With transition-state theory on optB88-vdW//r2SCAN+rVV10, we obtain for the reaction HfCl4 → HfCl3* + Cl* at a full inhibitor layer of 3-hexyne (bound by hexyne → C6H9* + ½ H2; 3.4 per nm²) on bare W(110) (1.48 nm² cell, gas at 10 Pa) (remark: not checked against measurements; the product can fall back, so it assumes a further step that takes 1 s; the top may be a constrained point on the way into the layer; with estimated vibrations) a log10(r_net / s⁻¹) per site at 150 °C, competing reactions neglected of -24.6, a log10(r_net / s⁻¹) per site at 250 °C, competing reactions neglected of -22.6 and a log10(r_net / s⁻¹) per site at 350 °C, competing reactions neglected of -21.2. With transition-state theory on optB88-vdW//r2SCAN+rVV10, we obtain for the reaction O-H* + MoO2Br2 → O-MoOBr2(OH)* on amorphous HfO₂ with 6.7 OH per 100 Å² of surface (in-plane cell area 1.19 nm², pressure of the gas 10 Pa) (remark: r2SCAN+rVV10 missed its lab check on sticking probabilities; one patch of a glass that a learned potential made; the product can fall back, so it assumes a further step that takes 1 s) a log10(r_net / s⁻¹) per site at 150 °C, competing reactions neglected of -3.3, a log10(r_net / s⁻¹) per site at 250 °C, competing reactions neglected of -2.6, a log10(r_net / s⁻¹) per site at 350 °C, competing reactions neglected of -3.0 and a log10(r_net / s⁻¹) per site at 450 °C, competing reactions neglected of -4.4. Calculations on the reaction Ru(tmm)(CO)3 → C7H5O3Ru* + H* (by C-H scission; Ru(tmm)(CO)3 = tricarbonyl(trimethylenemethane)ruthenium) at a full inhibitor layer of acetylacetone (enol) (bound by Hacac → C5H7O2* + ½ H2; 2.5 per nm²), less one molecule per cell, on Ru(0001) (clean surface) (in-plane cell area 1.57 nm², pressure of the gas 10 Pa) with transition-state theory on r2SCAN+rVV10 (remark: not checked against measurements; from a constrained structure, not a true saddle; the rate leaves out the wait in a deeper state, so may be far too fast; the top may be a constrained point on the way into the layer; with estimated vibrations) yield a log10(r_net / s⁻¹) per site at 150 °C, competing reactions neglected of 4.2, a log10(r_net / s⁻¹) per site at 250 °C, competing reactions neglected of 4.2 and a log10(r_net / s⁻¹) per site at 350 °C, competing reactions neglected of 4.0. With transition-state theory on r2SCAN+rVV10, we obtain for the reaction toluidine → C7H8N* + H* (by N-H scission; toluidine = p-toluidine) on Cu(111) (clean surface) (in-plane cell area 0.88 nm², pressure of the gas 10 Pa) (remark: this method missed its lab check on sticking probabilities; assumes that the H is carried off) a log10(r_net / s⁻¹) per site at 150 °C, competing reactions neglected of -0.6, a log10(r_net / s⁻¹) per site at 250 °C, competing reactions neglected of 0.2, a log10(r_net / s⁻¹) per site at 350 °C, competing reactions neglected of 0.0 and a log10(r_net / s⁻¹) per site at 450 °C, competing reactions neglected of -0.1. With transition-state theory on HSE06-D3(BJ)//r2SCAN+rVV10, we obtain for the reaction CHO2* + H* → HCOOH at a full inhibitor layer of HCOOH (bound by HCOOH + OH* → CHO2* + H2O; 4.5 per nm²) on amorphous Al₂O₃ with 7.2 OH per 100 Å² of surface (1.11 nm² supercell) (remark: r2SCAN+rVV10 missed its lab check on layers' densities and losses; one patch of a glass that a learned potential made; other bonds change too; the loss may only thin the layer; the slab has a lower form) a log10(r_net / s⁻¹) per site at 150 °C, competing reactions neglected of 0.2, a log10(r_net / s⁻¹) per site at 250 °C, competing reactions neglected of 3.1, a log10(r_net / s⁻¹) per site at 350 °C, competing reactions neglected of 4.8 and a log10(r_net / s⁻¹) per site at 450 °C, competing reactions neglected of 6.0. Calculations on the reaction O-[C8H11O2Si]* + MoO2Cl2 → O-MoOCl2(O[C8H11O2Si])* at a full inhibitor layer of trimethoxy(phenyl)silane (bound by SiPh(OMe)3 + H* → SiC8H11O2* + CH4O; 2.1 per nm²) on amorphous SiO2 with 4.1 OH per nm² (1.45 nm² cell, gas at 10 Pa) with transition-state theory on rev-vdW-DF2//r2SCAN+rVV10 (remark: not checked against measurements; one patch of a glass that a learned potential made; the product can fall back, so it assumes a further step that takes 1 s; the slab has a lower form; with estimated vibrations) yield a log10(r_net / s⁻¹) per site at 250 °C, competing reactions neglected of -9.6, a log10(r_net / s⁻¹) per site at 400 °C, competing reactions neglected of -10.2 and a log10(r_net / s⁻¹) per site at 550 °C, competing reactions neglected of -10.9. With transition-state theory on HSE06-D3(BJ)//r2SCAN+rVV10, we obtain for the reaction [C5H7O2]* + Hf(NMe2)4 → NMe2* + [C5H7O2]Hf(NMe2)3 (Hf(NMe2)4 = tetrakis(dimethylamido)hafnium) at a full inhibitor layer of acetylacetone (enol) (bound by Hacac + NH2* → C5H7O2* + NH3; 3.4 per nm²) on amorphous Si₃N₄, surface groups: 4.3 NH₂/nm² + 4.3 NH/nm² (in-plane cell area 1.16 nm², pressure of the gas 10 Pa) (remark: not checked against measurements; from a constrained structure, not a true saddle; its edge-sharing tetrahedra may be unusually reactive; one patch of a glass that a learned potential made; other bonds change too; the final products' energy is unknown; the slab has a lower form; with estimated vibrations) a log10(r_net / s⁻¹) per site at 150 °C, competing reactions neglected of -66.7, a log10(r_net / s⁻¹) per site at 250 °C, competing reactions neglected of -55.2 and a log10(r_net / s⁻¹) per site at 350 °C, competing reactions neglected of -47.4. Calculations on the reaction [C5H7O2]* + Hf(NMe2)4 → NMe2* + [C5H7O2]Hf(NMe2)3* (Hf(NMe2)4 = tetrakis(dimethylamido)hafnium) at a full inhibitor layer of acetylacetone (enol) (bound by Hacac + OH* → C5H7O2* + H2O; 3.1 per nm²) on amorphous Ta₂O₅ with 4.7 OH per 100 Å² of surface (in-plane cell area 1.27 nm², pressure of the gas 10 Pa) with transition-state theory on HSE06-D3(BJ)//r2SCAN+rVV10 (remark: not checked against measurements; a product has no bond to the surface, and might desorb; an unconfirmed saddle; one patch of a glass that a learned potential made; other bonds change too; the slab has a lower form; with estimated vibrations) yield a log10(r_net / s⁻¹) per site at 150 °C, competing reactions neglected of -21.2, a log10(r_net / s⁻¹) per site at 250 °C, competing reactions neglected of -18.4 and a log10(r_net / s⁻¹) per site at 350 °C, competing reactions neglected of -16.6. With transition-state theory on optB88-vdW//r2SCAN+rVV10, we obtain for the reaction Mo(PhEt)2 → C16H19Mo* + H* (by C-H scission, on the surface's metal atoms; Mo(PhEt)2 = bis(ethylbenzene)molybdenum) at a full inhibitor layer of 3-hexyne (bound by hexyne → C6H9* + ½ H2; 2.8 per nm²), less one molecule per cell, on clean (100) surface of TiN (in-plane cell area 1.78 nm², pressure of the gas 10 Pa) (remark: not checked against measurements; a spectator ligand has slipped on or left its metal; a structure isn't fully relaxed; an unconfirmed saddle; assumes that the H is carried off; with estimated vibrations) a log10(r_net / s⁻¹) per site at 150 °C, competing reactions neglected of -4.4, a log10(r_net / s⁻¹) per site at 250 °C, competing reactions neglected of -3.9 and a log10(r_net / s⁻¹) per site at 350 °C, competing reactions neglected of -3.6. Calculations on the reaction O-H* + Hf(NMe2)4 → O-Hf(NMe2)3* + HNMe2 (Hf(NMe2)4 = tetrakis(dimethylamido)hafnium) at a full inhibitor layer of pyridine (bound by pyridine + H* → C5H6N*; 1.4 per nm²) on amorphous TiO₂ with 4.1 OH per 100 Å² of surface (in-plane cell area 1.46 nm², pressure of the gas 10 Pa) with transition-state theory on rev-vdW-DF2//r2SCAN+rVV10 (remark: not checked against measurements; from a constrained structure, not a true saddle; includes a rearrangement of the surface; one patch of a glass that a learned potential made; the reference layer relaxed to a lower form; with estimated vibrations) yield a log10(r_net / s⁻¹) per site at 150 °C, competing reactions neglected of 2.9, a log10(r_net / s⁻¹) per site at 250 °C, competing reactions neglected of 1.2 and a log10(r_net / s⁻¹) per site at 350 °C, competing reactions neglected of 0.0.